compound  case  theory  remark  isotropic ²⁹Si hyperfine coupling a [MHz]  axial ²⁹Si hyperfine coupling b (A∥ = a + 2b) [MHz]
beta-silicon carbide  N_C–Va_C center, 3C polytype, charge 0, spin 1/2, about Cs symmetry, nucleus: Si with 4 C at 1.88 to 1.89 Å, 3.06 Å from the atom with the most spin, mean of 2 alike  PBEsol on HSE06 geometries  the isotropic part lacks core polarization  -11.9  -1.86
silicon-I  Ta_Si defect, charge 0, spin 1/2, about D2d symmetry, nucleus: Si with 4 Si at 2.35 to 2.36 Å, 3.88 Å from the atom with the most spin, mean of 4 alike  r2SCAN on HSE06 geometries  the isotropic part lacks core polarization  -1.30  0.08
β-silicon nitride  Va_N–Va_Si center, charge 0, spin 1/2, on the N site with 3 Si at a mean 1.73 Å, about Cs symmetry, nucleus: Si with 4 N at 1.73 to 1.74 Å, 4.04 Å from the atom with the most spin, mean of 2 alike  r2SCAN on HSE06 geometries  the isotropic part lacks core polarization  -2.02  -0.55